DFT results

Within r²SCAN, a V_O filled by one H in amorphous Ga-Zn-O, Ga:Zn = 2:1 (Ga-bound H in charge state -1, bond length 1.62 Å, min. H···O separation 2.58 Å) (remark: a learned potential made the glass; this method's wavenumbers just missed their lab check) is found to have a maximum harmonic vibrational wavenumber of H of 1640 cm-1 and a Bader atomic charge of H of -0.48 e.

Within r²SCAN, an O vacancy holding one H in amorphous In-Ga-Sn oxide (In:Ga:Sn = 4:1:1) (charge +1, with H bonded to Ga at 1.65 Å, In at 2.12 Å, and 2.68 Å from the nearest O) (remark: a learned potential made the glass; this method's wavenumbers just missed their lab check) is found to have a maximum harmonic vibrational wavenumber of H of 1546 cm-1 and a Bader atomic charge of H of -0.46 e.

Within r²SCAN, H at an interstitial site in amorphous In-Zn oxide (In:Zn = 1:5 at. ratio) (defect charge -1, H bridging two Zn at 1.66 and 1.68 Å, H to nearest O 2.56 Å) (remark: a learned potential made the glass; this method's wavenumbers just missed their lab check) is found to have a maximum harmonic vibrational wavenumber of H of 1454 cm-1 and a Bader atomic charge of H of -0.42 e.

Within r²SCAN, a-In-Ga-Zn-O (In:Ga:Zn = 4:1:1) containing an H_i defect (In-bound H in charge state -1, bond length 1.80 Å, min. H···O separation 2.85 Å) (remark: a learned potential made the glass; this method's wavenumbers just missed their lab check) is found to have a maximum harmonic vibrational wavenumber of H of 1495 cm-1 and a Bader atomic charge of H of -0.44 e.

Within r²SCAN, an O vacancy holding one H in amorphous InGaZnO4 of low density (4.75 g/cm³) (charge +1, with H bonded to Ga at 1.57 Å, and 2.73 Å from the nearest O) (remark: a learned potential made the glass; this method's wavenumbers just missed their lab check) is found to have a maximum harmonic vibrational wavenumber of H of 1883 cm-1 and a Bader atomic charge of H of -0.40 e.

Within r²SCAN, a-In-Ga-Zn-O (In:Ga:Zn = 2:3:1) containing an H_i defect (defect charge -1, H bridging two In at 1.90 and 1.97 Å, H to nearest O 2.48 Å) (remark: a learned potential made the glass; this method's wavenumbers just missed their lab check) is found to have a maximum harmonic vibrational wavenumber of H of 1279 cm-1 and a Bader atomic charge of H of -0.43 e.

Within r²SCAN, a V_O filled by one H in amorphous In-Ga-O, In:Ga = 2:1 (charge state +1, H bonded to Ga (1.61 Å) and In (2.09 Å), closest O 2.52 Å away from H) (remark: a learned potential made the glass; this method's wavenumbers just missed their lab check) is found to have a maximum harmonic vibrational wavenumber of H of 1787 cm-1 and a Bader atomic charge of H of -0.47 e.

Within r²SCAN, a V_O filled by one H in amorphous In-Zn-O, In:Zn = 1:3 (charge state -1, H bonded to Zn (1.64 Å) and In (1.89 Å), closest O 2.59 Å away from H) (remark: a learned potential made the glass; this method's wavenumbers just missed their lab check) is found to have a maximum harmonic vibrational wavenumber of H of 1694 cm-1 and a Bader atomic charge of H of -0.44 e.